Calculated properties

We ran PBE0-D3(BJ)//ωB97X-D3(BJ) on gaseous 1,3-C4F6 (name: hexafluoro-1,3-butadiene) (remark: not checked against measurements) and found that its anion vertical detachment energy is 1.95 eV.
When gaseous GaMe3(NH3) (name: amminetrimethylgallium) is calculated with CCSD(T)//ωB97X-D3(BJ) (remark: not checked against measurements; the ion is at best metastable), the anion vertical detachment energy (the anion is in loosely held pieces) is 0.83 eV.
When gaseous TiCl(OH)3 (name: chlorotrihydroxotitanium) is calculated with CCSD(T)//ωB97X-D3(BJ) (remark: not checked against measurements; a large triples correction), the anion vertical detachment energy is 1.87 eV.
When gaseous CoH2Cl (name: chlorodihydridocobalt) is calculated with CCSD(T)//ωB97X-D3(BJ) (remark: not checked against measurements), the anion vertical detachment energy is 3.49 eV.